- Al6AsP2Sb3 [P31m]: LDA (remark: doubtful: it includes the strain energy of another functional's geometry) mixing energy relative to Al2AsSb and Al2PSb in the P3m1 structure -1.126 meV/atom